According to PBEsol on HSE06 geometries, Pt on Al's site in wurtzite AlN (space group P63mc) (charge -1, spin 1, about Cs symmetry, nucleus: N with 3 Al at 1.84 to 1.85 Å and 1 Pt at 2.17 Å, 2.17 Å from the atom with the most spin) has an a_iso(¹⁴N) of 9.39 MHz, a dipolar hyperfine coupling T of ¹⁴N (A∥ = A_iso + 2T) of 4.18 MHz, a quadrupolar coupling constant CQ for nitrogen-14 of 2.43 MHz and a Voronoi atomic spin population ρ of 0.193 electrons.

According to RPBE on rescaled r2SCAN geometries, one B atom captured by the Co monovacancy in cubic cobalt monosilicide (CoSi) (space group P213) (B next to 3 Co and 4 Si, including the vacancy's formation, B taken from B2H6 with release of H2, removed Co referred to the pure element) (remark: not checked against measurements) has a solution energy without ZPE correction of 3.75 eV and a ΔE_sol (with r2SCAN ZPE correction) of 3.40 eV.

At the PBEsol level, the band of the Si-Si stretch of SiH2 bonded to two Si (mixed with the Si-Si stretch of SiH3 bonded to Si; one mode per cell) at the reacting site after the step Si2H6(g) → Si2H5* + H* (at two neighbouring top atoms (bare Si and bare Si)) on otherwise hydrogen-terminated Si(111) surface (1.2 nm² cell) (remark: the product may have lower forms) shows an ω_harm of 464 cm^-1.

At the r2SCAN level, substitutional Sr on the Ta site in orthorhombic tantalum(V) nitride (on the 4c site with 6 N neighbours at a mean 2.08 Å) (remark: this charge state isn't settled) shows a Sr local moment for q = 0 (PAW sphere) of 0.00 μB.

According to RPBE on r2SCAN+rVV10 geometries, the Mo/o-ZrO2/Mo stack in short circuit ((001)-oriented Pca2_1 film, (110)-oriented metal) (8 cation planes thick, bcc Mo strained to fit the film, abrupt single-domain model, polarization counted from cubic fluorite, with 1 O added for each outermost cation at its top interface, polarized toward the top interface) (remark: not checked against measurements) has a shift in the top-electrode electron injection barrier, referenced to the stoichiometric interface of 0.03 eV.

At the optB88-vdW//rev-vdW-DF2 level, the surface reaction SiH2Cl2(a) → SiH2Cl(a) + Cl(a) on the Si termination of NbSi2(10-12) in the presence of 13.7 preadsorbed Si atoms per nm² (1.53 nm² cell) (remark: the same calculation in rev-vdW-DF2 missed its lab check on clean surfaces' barriers; the surface itself rearranges; the layer has a lower arrangement that the search missed) shows a reverse activation barrier from the separately adsorbed products of 1.75 eV.

According to ωB97M-V/C-PCM//B3LYP-D4, Si(OH)F2–OSiH3 + H3O⁺(aq) (Si–O acid hydrolysis, SiO2 cluster model) (no further explicit waters, etchant at 1 mol/L, associative path) (remark: this method missed its lab check; the change with temperature is unreliable; with so few waters the barrier may be far off) has a base-10 logarithm of the per-bond Eyring rate in s⁻¹ at 80 °C and an etchant concentration of 1 mol L⁻¹ of -0.2 and a base-10 logarithm of the per-bond Eyring rate in s⁻¹ at 160 °C and an etchant concentration of 1 mol L⁻¹ of 1.1.

According to HSE06 on r2SCAN+rVV10 geometries, wurtzite-type AlN substituted with magnesium on 6.25% of the cation sites and compensating nitrogen vacancies on 2.08% of the nitrogen sites (stress-free, one quasi-random Al45Mg3N47 cell, lowest unconstrained path found for polarization reversal in 48 formula units) (remark: not checked against measurements) has a polarization reversal barrier of 77.8 meV per formula unit.

According to transition-state theory on rev-vdW-DF2, a single gallium atom on the clean, distorted (100) face of cubic TaN (remark: the same calculation in r2SCAN+rVV10 missed its lab check on barriers; a soft, vacancy-free slab, unlike the real crystal) has a rate constant k_hop(25 °C) per path, second easiest direction of 350000 s⁻¹, a rate constant k_hop(100 °C) per path, second easiest direction of 7.7e+06 s⁻¹, a rate constant k_hop(250 °C) per path, second easiest direction of 2.6e+08 s⁻¹ and a rate constant k_hop(400 °C) per path, second easiest direction of 1.9e+09 s⁻¹.

According to r2SCAN, an extra Y atom in amorphous TiO2 (charge +3, mean over cells) (remark: a learned potential made the glass) has an Y Bader charge, transition-state configuration of migration of 2.25 e, a net spin moment at the migration saddle point of 0.0 μB, a closest-atom distance from Y in the transition-state configuration for migration of 2.15 angstrom and a deformation energy of the glass at the diffusion transition state of 5.08 eV.

According to PBEsol, (Ga, Cl) co-doped rutile TiO2 with 1 Ga replacing Ti and 1 Cl replacing O in 16 formula units (lowest arrangement found, stress-free, space group Cm, the ideal rutile cell's axes a ≤ b) (remark: the same calculation in PBEsol on the r2SCAN+rVV10 structure missed its lab check; the rutile cell can't hold a distortion that may lower it) has an ion-clamped dielectric constant in the a direction of 6.60, a bb component of the electronic dielectric tensor of 6.60 and a c-axis electronic dielectric constant of 8.08.

At the r2SCAN on r2SCAN+rVV10 geometries level, a free-standing (101) film of 8 cation layers cut from polar orthorhombic (Pca21) Hf0.5Zr0.5O2 (polar axis c, Hf and Zr in alternate planes, at +1.5% biaxial strain, with 1 × (OH⁻ added on the positive face and H⁺ added on the negative face) per 38 Å² cell) (remark: not checked against measurements; the bare film is only metastable) shows a formation energy per pair of surface charges from the clean film and H2O (negative when energetically favoured) of -2.750 eV.

At the r2SCAN+rVV10 level, a parallel bilayer of MgBr2 on GaSe in AbbA BcA stacking (sites lettered from the bottom, anions in capitals, strained to a common lattice) (remark: not checked against measurements) shows a VBM relative to the vacuum level above (at 0.21 of the way from Γ to K) of -5.898 eV, a wavefunction weight on layer 1 from the bottom at the valence band edge Ev of 97 %, a wavefunction weight on layer 2 from the bottom at the valence band edge Ev of 3 %, a conduction band edge at Γ with respect to the vacuum level above the slab of -3.538 eV, a projected weight of the lowest-energy conduction band state on layer 1 from the bottom of 98 % and a projected weight of the lowest-energy conduction band state on layer 2 from the bottom of 2 %.

At the HSE06//r2SCAN+rVV10 level, GaN(10-10) whose top Ga and N atoms each bear one F and one H respectively, after adsorbing 8.1 HF per nm² (0.99 nm² cell) (remark: a rebuilt layer, which a real surface needn't reach) shows a vacuum level shift relative to the unmodified surface, referenced to the electrostatic potential deep in the slab of 0.51 eV.

According to r2SCAN, an O atom (of a hydroxyl; neighbours Ga at 1.94 Å (which has 6 O), In at 2.09 Å (4 O); H at 1.002 Å; 1.0 Å from the defect) at interstitial H (charge -1; as a hydroxyl; nearest metals Ga at 2.3 Å, In at 2.6 Å, In at 2.7 Å, Ga at 2.7 Å and Ga at 2.7 Å) in In-Ga-O in the amorphous phase (In:Ga at. ratio 1:1) (remark: not checked against measurements; a learned potential made the glass; metals trap two of the electrons, and in HSE06 such forms are almost never as stable as charge +1; includes a lasting rearrangement of the glass; without the cell's charged background, about 0.2 eV higher per unit of positive charge; with the core hole its sign may differ) has an initial-state oxygen 1s core-electron binding energy minus its mean value in the film without defects of -0.24 eV and an O 1s BE shift (initial state only, same atom, defective minus pristine) of 0.25 eV.

At the r2SCAN level, one S atom captured by the Si monovacancy in orthorhombic zirconium disilicide (ZrSi2) (space group Cmcm) (the lowest of the inequivalent Si sites, S next to 8 Si and 4 Zr) shows a shortest sulfur-silicon distance of 2.73 angstrom, a shortest sulfur-zirconium distance of 2.77 angstrom and an off-center displacement of S from the vacancy at the nearest ideal Si site of 0.01 angstrom.

At the rev-vdW-DF2//r2SCAN+rVV10 level, the reaction 1/2 Br2(g) → Br(surface) on Br adsorbed on clean ZrN(100), coverage 2.4 nm⁻² (0.84 nm² cell) (remark: not checked against measurements) shows a mean energy change of the reaction on going from zero to this coverage of -2.73 eV and a mean reaction energy between 1.2 nm⁻² and this coverage of -2.63 eV.

According to r2SCAN-D4//ωB97X-D3(BJ), the reactant complex (RC) for the abstraction SnCl2(g) + GeH3(g) → SnCl(g) + GeH3Cl(g) (doublet) (remark: not checked against measurements) has a ΔH_298 with respect to the isolated reactants of -82.3 kJ/mol.

According to LAK on r2SCAN geometries, a Zn atom (bonded to 4 O; 3.52 Å from the defect) at an O vacancy with one H 2.2 Å away (charge -1; as H on metal; the missing O was bonded to 2 In and 2 Ga; the metals nearest to the vacant site are In at 1.5 Å, Zn at 1.7 Å, In at 2.3 Å, Ga at 2.8 Å and Ga at 3.7 Å) in amorphous In-Ga-Zn-O (In:Ga:Zn = 4:2:3) (remark: such values missed their lab check; a learned potential made the glass; metals trap two of the electrons, and in HSE06 such forms are almost never as stable as charge +1) has a ⁶⁷Zn quadrupole coupling C_Q (eQV_zz/h) of -22.1 MHz.

According to optB88-vdW//rev-vdW-DF2, MoO2I2(ads) → MoOI2(ads) + O(ads) on Mo(110) at an O precoverage of 10.7 nm⁻² (1.12 nm² cell) (remark: the same calculation in rev-vdW-DF2 missed its lab check on clean surfaces' barriers; the layer has a lower arrangement that the search missed; the barrier may be far too high, as the path may not begin at the reactant's lowest pose; the layer rearranges into a higher form than its reference, and a lower one may exist) has an ETS − E(gas-phase reactant) of -2.73 eV and a ΔETS relative to the clean surface (gas-phase reference for both) of 3.01 eV.

At the PBEsol on r2SCAN geometries level, Hf on Ti's site in amorphous Ru50Ti50 (mean over sites) (remark: not checked against measurements; a learned potential made the glass; some hops don't start from their lowest state; only 1 site gave a value; sites were chosen for an easy hop of the host's atom) shows an impurity–vacancy binding energy with a neighboring V_Ti (positive values mean attraction) of -0.03 eV and a jump barrier into an adjacent titanium vacancy of 0.49 eV.

According to PBEsol on rescaled r2SCAN geometries, OsSi (space group Pm-3m) (remark: not checked against measurements) has a bulk Sharvin conductance per unit area in the [001] direction at room temperature of 0.445 ×10¹⁵ S/m².

At the ωB97M-V/SMD//B3LYP-D4 level, the third transition state in the aqueous cleavage of the Hf-O bond of Hf(OH)3-OAl(OH)2(H2O) (a cluster model of doped or mixed HfO2) by HF2⁻ (3 further explicit waters, etchant at 1 mol/L, a path on which the metal first binds the new group; at this point: Hf-O breaks) shows a Hf-O Wiberg bond order (bond to the leaving group) of 0.12.

According to PBEsol on r2SCAN geometries, one impact of a neutral 50 eV Xe atom on fluorinated m-HfO2(-111) (18.3 F/nm²) (incident along the normal, aimed at a point 0.1 Å from the highest Hf atom, on a line that passes 0.54 Å from F 1.8 Å above the top and 0.10 Å from Hf at the top, slab at 0 K, at the moment of the greatest force on the projectile) (remark: not checked against measurements; one trajectory, not a mean) has a potential energy referenced to the undisturbed surface and a distant projectile of 18.17 eV.